Simulation summary

At the ωB97M-V//ωB97X-D3(BJ) level, the gas-phase reaction Ru(cyclo[CHCHCHCHN])(EtCp) + Si(NH2)4 → Ru(cyclo[CHCHCHCHN])(NH2) + Si(NH2)3(cyclo[C(CH2CH3)CHCHCHCH]) (second reactant: a molecular model of an amino group; surface modeled: silicon nitride) (remark: not checked against measurements) shows an enthalpy of the singlet transition state for step 2 of 2 relative to the separated reactants at 298 K of 230.5 kJ/mol. At the LAK with a full core hole on r²SCAN geometries level, an O atom (neighbours Ga at 1.95 Å (which has 5 O), Zn at 1.97 Å (4 O), In at 2.17 Å (6 O), In at 2.43 Å (6 O)) in amorphous In-Ga-Zn oxide (In:Ga:Zn = 3:1:2) (defect-free, quenched sample 2, 1 eV broadening, energy scale calibrated to ZnO's measured peak) (remark: not checked against measurements; a learned potential made the glass) shows a σ_peak (O K-edge absorption, 1st of 5 peaks) of 0.83 Mb, a cross section at the 2nd of 5 maxima in the O K-edge NEXAFS of 1.01 Mb, an O K-edge XANES intensity at the top of peak 3 of 5 (as a cross section) of 0.96 Mb, a σ_abs at the 4th of 5 O K-edge maxima of 0.63 Mb and a σ_abs at the 5th of 5 O K-edge maxima of 0.32 Mb. According to optB88-vdW//rev-vdW-DF2, N2H4* → 2 NH2* on Cl-precovered Ir(111) (7.8 Cl/nm²) (simulation cell of 1.03 nm² in the surface plane) (remark: the same calculation in rev-vdW-DF2 missed its lab check on clean surfaces' barriers; the search may have missed a lower arrangement of the layer; the saddle is mainly another motion than the bond's breaking) has a transition-state destabilization relative to the clean surface, both energies referenced to the gas (positive = less stable) of 0.31 eV. According to r²SCAN with half a core hole, an O atom (neighbours Ga at 1.83 Å (which has 4 O), Ga at 1.88 Å (4 O), In at 2.12 Å (5 O)) in amorphous In-Ga-Zn-O (In:Ga:Zn = 2:3:1) (defect-free, melt-quenched sample 7, broadened by 1 eV, energy scale aligned to the experimental peak of ZnO) (remark: such values missed their lab check; a learned potential made the glass) has an oxygen K-edge XAS onset (0.25 Mb cross-section threshold) of 532.81 eV, an O K-edge XAS centroid (528–548 eV) of 539.06 eV, a position of the 1st of 2 absorption peaks at the O K edge of 534.3 eV and an O K-edge absorption peak energy (2nd of 2 peaks) of 537.4 eV. At the HSE06 on r²SCAN geometries level, an O atom (bonded to 2 Ga and 2 Zn; 2.21 Å from the defect) at an O vacancy with two H 3.4 and 5.8 Å away (charge +2; as one H on metal and a hydroxyl; the missing O was bonded to 2 Ga and 1 Zn; the metals nearest to the vacant site are Ga at 1.7 Å, Ga at 2.0 Å, Zn at 2.2 Å, Ga at 3.3 Å and Zn at 3.4 Å) in amorphous Ga-Zn mixed oxide with a molar Ga-to-Zn ratio of 2:1 (remark: such values missed their lab check; a learned potential made the glass; includes a lasting rearrangement of the glass) shows a NQCC C_Q for ¹⁷O of 2.71 MHz. According to r²SCAN on HSE06 geometries, La on Al's site next to Zr on Al's site in alpha-Al2O3 [R-3c] (charge 0, spin 1/2, about C3 symmetry, nucleus: O with 3 Al at 1.83 to 1.98 Å and 1 Zr at 2.08 Å, 2.08 Å from the atom with the most spin, mean of 3 alike) has a ¹⁷O quadrupolar coupling constant C_Q of 2.65 MHz and a N↑ − N↓ in the atom's Voronoi cell of 0.032 electrons. According to DFT (r2SCAN), a Ga atom (bonded to 4 O; 3.37 Å from the defect) at an O vacancy holding one H (charge +1; as H on metal; the missing O was bonded to 2 Ga and 1 Zn; nearest metals Ga at 1.8 Å, Ga at 2.2 Å, Zn at 2.4 Å, Ga at 2.9 Å and Ga at 3.1 Å) in amorphous Ga-Zn oxide (Ga:Zn = 5:1) (remark: not checked against measurements; a learned potential made the glass; without the cell's charged background, about 0.2 eV higher per unit of positive charge; with the core hole its sign may differ) has an initial-state ΔBE(Ga 1s) vs. the Ga mean in the defect-free film of -0.18 eV and a Ga 1s BE shift (initial state only, same atom, defective minus pristine) of 0.11 eV. At the DFT-PBEsol level, Bi grain-boundary diffusion in fcc Cu along the Σ5 (310)[001] symmetric tilt boundary (remark: the same calculation in r2SCAN missed its lab check) shows an activation enthalpy of diffusion in the [001] direction, including any defect formation enthalpy of 1.92 eV, an activation enthalpy of diffusion in the [1-30] direction, including any defect formation enthalpy of 2.09 eV, a change in diffusion activation energy from bulk to boundary (direction of lowest activation energy) of 0.36 eV and a difference between grain-boundary and bulk activation energies plus segregation energy (lowest-barrier direction) of -1.35 eV. According to HSE06 + transition-state theory with r²SCAN prefactors, an O vacancy in amorphous Ga-Zn oxide (Ga:Zn = 1:1) (mean over sites) (remark: a learned potential made the glass; not checked against measurements; leaves out hops that are too fast for the theory, which lowers the mean) has a base-10 logarithm of the transition-state-theory rate (per second) for the lowest-barrier vacancy hop, q = +2, 250 °C of 5.1 and a base-10 logarithm of the transition-state-theory rate (per second) for the lowest-barrier vacancy hop, q = +2, 400 °C of 6.8. At the TASK level, Al2O3/In0.5Ga0.5As(110) interface with a nearby indium vacancy (d = 2.6 Å from interface 2 into In0.5Ga0.5As, bottom (110) face of In0.5Ga0.5As facing Al2O3, 4-fold As coordination) (remark: one site in one model; shallow levels aren't counted; includes a wider rearrangement of the stack; the defect moves or rebonds away from this site; a charge may be bound only by the small cell) shows a most stable defect charge state with the Fermi energy at the valence-band maximum of In0.5Ga0.5As of -1 e and a stable charge state for the Fermi level at the In0.5Ga0.5As conduction band minimum of -3 e. According to optB86b-vdW on r²SCAN geometries, a substitutional manganese impurity at the silicon site in nickel silicide (Ni3Si) [No. 221] (element-rich limits at μ_i = μ_i(pure element) or where a vacancy formation energy reaches zero, other compounds neglected) (remark: not checked against measurements) has a defect formation energy of dissolved Mn, Ni-rich chemical potentials, bulk Mn reference of 0.03 eV and a defect formation energy of dissolved Mn, Si-rich chemical potentials, bulk Mn reference of 1.83 eV. At the PBEsol on HSE06 geometries level, a substitutional manganese impurity at the gallium site complexed with a substitutional tin impurity at the gallium site in gallium nitride (GaN) (charge +1, spin 2, about C1 symmetry, nucleus: Mn with 4 N at 1.94 to 2.06 Å, part of the defect and with the most spin) (remark: transition-metal guests' couplings missed their lab check; the orbital term is left out, and may be large) shows a ⁵⁵Mn Fermi contact parameter of -79.5 MHz and a dipolar part T of the ⁵⁵Mn hyperfine interaction (A∥ = a_iso + 2T) of 21.8 MHz. At the RPBE ΔSCF on r²SCAN+rVV10 geometries level, an N atom (bonded to H and 2 Si, and to Si of the surface) of intact adsorbed SiMe3(NHSiMe3) on pristine (010) facet of Pnma NiSi (smallest lattice constant b) (surface coverage 0.44 nm⁻²) (remark: its lab check passed, but had no case like this; the thin slab distorts; the surface is metastable, as it has a lower form; at best metastable, as a reacted form is lower) shows a N 1s core-level binding energy relative to E_F (calibrated against one experimental peak) of 399.45 eV. According to RPBE-D3(0) on r²SCAN+rVV10 geometries, a single Cl atom on free-standing monolayer 1H-MoS2 with O substituting one S in the top layer (remark: r2SCAN+rVV10 missed the one such barrier measured; bonds of the sheet break open; new bonds form within the sheet; partly strain, at r2SCAN+rVV10's lattice constant) has a TS energy for crossing the sheet (free-atom reference) of 6.60 eV, an E_TS for penetration relative to ½ Cl2 of 7.90 eV and a relative energy of the penetration transition state, pristine-sheet adatom reference of 7.46 eV. At the rev-vdW-DF2 level, the reaction CH3OH* → CH3* + OH* on Ru(0001) precovered with 0.6 cymene per nm² (1.59 nm² cell, cymene: p-cymene) (remark: this method missed its lab check on clean surfaces' barriers; the clean surface's cell may differ in width) shows a transition-state destabilization relative to the clean surface, both energies referenced to the gas (positive = less stable) of 0.22 eV. At the rev-vdW-DF2 level, an ordered monolayer of the carboxylic acid C5H10O2 (R-COOH → RCOO* + H*, R = butyl, H* on a surface anion) on unpassivated (0001) face of hexagonal La2O3 (4.99 molecules/nm², 2 per cell) (remark: not checked against measurements; includes a rearrangement of the surface) shows a monolayer formation energy per molecule from the uncoated substrate and the vapor (negative values favorable) of -2.04 eV and a reaction energy per unit area relative to the uncoated surface and gas-phase molecules (negative = favorable) of -10.2 eV/nm².